Simulation summary

Q: What does r²SCAN give for SrPd2Si2 [I4/mmm]?
A: The shear modulus G is 47 GPa and the elastic modulus (E) is 122 GPa.